Crystal	Space group	Theory	Heat of formation [eV/atom]
Ir1 Mn1 Ni1 Sc1 Y1	Cc	r²SCAN	-0.56
Co2 Fe6 Ga1 Rh3	P2/m	r²SCAN	-0.24
TaRe2C2	R-3m	r²SCAN	-0.15
Mo6AgC	P4mm	r²SCAN	0.06
Ga1 Ge1 Sb1	Imm2	r2SCAN+rVV10	-0.09
F1 O4 Sr2 V1	Pbca	r²SCAN	-3.30
PrCuO3	R-3c	r2SCAN+U	-2.21
Mn1 Si1 Zr1	Pnma	r²SCAN	-0.77